Simulation summary

Compound  Space group  Case  Theory  Remark  Result
ErLiSe2  R-3m, no. 166  -  GGA-PBE  doubtful  N(E) within ~0.2 eV of E_F 0.803 states/eV per atom; spin polarization ratio near the Fermi energy -69.77 %
NbGa3  I4/mmm  -  GGA-PBEsol  -  N(E) within ~0.2 eV of E_F 0.169 states/eV per atom; Fermi velocity averaged over the Fermi surface 3.343 10⁵ m/s
InVCSn  P3m1, no. 156  at 0.5 GPa  vdW-DF-cx  -  N(E) within ~0.2 eV of E_F 0.667 states/eV per atom; Fermi velocity averaged over the Fermi surface 2.856 10⁵ m/s; spin polarization ratio near the Fermi energy 38.54 %; highest spin magnetic moment among all atomic sites 0.649 Bohr magnetons
NbTa2TiC4  C2/m, no. 12  ε_[100] = +2%, uniaxial  revTPSS  -  N(E) within ~0.2 eV of E_F 0.323 states/eV per atom
InCuF2Cl2  P4mm  on the lattice of LuCuF2Cl2  PBE+D3(BJ)  -  N(E) within ~0.2 eV of E_F 0.239 states/eV per atom
ZnGeN2 (zinc germanium nitride)  P-6m2, no. 187  -  PBE+D3(BJ)  -  N(E) within ~0.2 eV of E_F 0.371 states/eV per atom; Fermi velocity averaged over the Fermi surface 3.293 10⁵ m/s
NbZrCSi  R3m, no. 160  -  r²SCAN  -  N(E) within ~0.2 eV of E_F 0.716 states/eV per atom; Fermi velocity averaged over the Fermi surface 3.212 10⁵ m/s
Ga2Te3  R-3m  -  LDA (VWN)  -  N(E) within ~0.2 eV of E_F 0.357 states/eV per atom